DFT results

We ran WC on Y₃FeB₇ (Cmcm) and found that its N(E) within ~0.4 eV of EF is 0.277 states/eV per atom.
We ran DFT (PBE) on Sr₄MgZr₃O₁₀ (I4̄m2) (on the lattice of Sr4MgTi3O10) (remark: doubtful: the average over energy may be far from the value at the Fermi level itself, and can even change the other way) and found that its N(E) within ~0.4 eV of EF is 0.247 states/eV per atom.
When Ti₃Cu₂Ru (Pmmn) is calculated with DFT (LDA), the N(E) within ~0.4 eV of EF is 0.865 states/eV per atom.
When Zr₄S₃Se₃Te₂ (Pm) (on the lattice of Mo4S3Se3Te2) is calculated with SCAN, the N(E) within ~0.4 eV of EF is 0.643 states/eV per atom.
When WGeSi (Cm) (+1.6% uniaxial strain along [001], other dimensions held) is calculated with DFT (PBE), the N(E) within ~0.4 eV of EF is 0.207 states/eV per atom.
When MnPdNi₂ (Pmmm) (on the lattice of MnFeNi2) is calculated with DFT (PBE), the N(E) within ~0.4 eV of EF is 1.100 states/eV per atom and the largest single-site spin moment (m_max) is 2.701 μ_B.
When Ca₂FeSbO₆ (P2₁/m) is calculated with DFT (PBE) (remark: not the ground state), the N(E) within ~0.4 eV of EF is 0.190 states/eV per atom, the spin polarization ratio near the Fermi energy is -46.10 % and the largest single-site spin moment (m_max) is 3.821 μ_B.
When CoNi₄Si₁₀ (C2/m) (+1% biaxial strain in the (001) plane, other dimensions held) is calculated with DFT (PBEsol), the N(E) within ~0.4 eV of EF is 0.231 states/eV per atom, the strain energy is 2.725 meV atom⁻¹ and the direction-averaged in-plane stress σip (positive for tension) is 3.525 GPa.
When Ti4GeSi7 (C2) is calculated with LAK (remark: doubtful: the average over energy may be far from the value at the Fermi level itself, and can even change the other way), the N(E) within ~0.4 eV of EF is 0.325 states/eV per atom.
We ran DFT (LDA) on germanium telluride (P6₃/mmc) (remark: doubtful) and found that its N(E) within ~0.4 eV of EF is 0.195 states/eV per atom.
We ran DFT (r2SCAN) on CdSn3Cu2O6 (P4mm) and found that its N(E) within ~0.4 eV of EF is 0.228 states/eV per atom and its spin polarization ratio near the Fermi energy is -6.84 %.
When Al2B4N5P (Cm) is calculated with DFT (r2SCAN), the N(E) within ~0.4 eV of EF is 0.080 states/eV per atom.
When Pb₂Au₃Sb₃O₈ (R32) is calculated with DFT (PBE), the N(E) within ~0.4 eV of EF is 0.379 states/eV per atom.
When silver aluminum telluride (Pm) (-1.5% uniaxial strain along [100]) is calculated with DFT (LDA) (remark: doubtful: the average over energy may be far from the value at the Fermi level itself, and can even change the other way), the N(E) within ~0.4 eV of EF is 0.455 states/eV per atom.
When B2NSb (Amm2) is calculated with r2SCAN+rVV10 (remark: doubtful), the N(E) within ~0.4 eV of EF is 0.264 states/eV per atom.
When Mo₃ReS₄Te₄ (Pm) (+1.6% biaxial strain in the (001) plane) is calculated with rev-vdW-DF2, the N(E) within ~0.4 eV of EF is 0.387 states/eV per atom, the strain energy is 6.241 meV atom⁻¹ and the direction-averaged in-plane stress σip (positive for tension) is 2.916 GPa.
When WMoPt₃Al₇ (P312) is calculated with DFT (PBE), the N(E) within ~0.4 eV of EF is 0.444 states/eV per atom.
When ordered Ta₀.₅Nb₀.₅C (P6̄) (+1.5% uniaxial strain along [0001]) is calculated with DFT (PBEsol), the N(E) within ~0.4 eV of EF is 0.556 states/eV per atom.
When NbVW₂Ge₄Si₄ (Pmmm) is calculated with DFT (PBE), the N(E) within ~0.4 eV of EF is 0.320 states/eV per atom.
When HfMo₂N₃ (P6₃/mmc) is calculated with WC, the N(E) within ~0.4 eV of EF is 0.332 states/eV per atom.
When La3TiAl2O9 (P4/mmm) is calculated with DFT (PBE), the N(E) within ~0.4 eV of EF is 0.160 states/eV per atom, the spin polarization ratio near the Fermi energy is 36.79 % and the largest single-site spin moment (m_max) is 0.600 μ_B.
When W₃TaS₂Se₆ (P3m1) is calculated with rev-vdW-DF2, the N(E) within ~0.4 eV of EF is 0.196 states/eV per atom.
We ran DFT (PBEsol) on In₃Ga₃N₄As₂ (Cm) and found that its N(E) within ~0.4 eV of EF is 0.089 states/eV per atom.
When WTa₃Se₂Te₆ (P3m1) is calculated with revPBE (remark: doubtful), the N(E) within ~0.4 eV of EF is 0.606 states/eV per atom.